Calculated properties

compound & symmetry & functional & volume [Å³/atom] \\
\hline
PrCo6B3 & R32 & DFT-PBE & 11.0 \\